Simulation summary

1. gaseous Pt(CO), name: carbonylplatinum: ωB97M-V//ωB97X-D3(BJ) weight of Pt-centered 6s orbitals in the relaxed anion's excess-electron orbital 43 %, weight of C-centered 2s orbitals in the relaxed anion's excess-electron orbital 15 %, weight of Pt-centered 5d orbitals in the relaxed anion's excess-electron orbital 11 %, share of the attached electron's orbital in the relaxed anion not accounted for by the isolated atoms' occupied shells 31 %, RMS radius of the excess-electron orbital in the relaxed anion 2.1 Å
2. gaseous PtOF, name: fluorooxoplatinum: ωB97M-V//ωB97X-D3(BJ) weight of Pt-centered 6s orbitals in the relaxed anion's excess-electron orbital 50 %, weight of Pt-centered 5d orbitals in the relaxed anion's excess-electron orbital 37 %, weight of O-centered 2p orbitals in the relaxed anion's excess-electron orbital 10 %, RMS radius of the excess-electron orbital in the relaxed anion 1.5 Å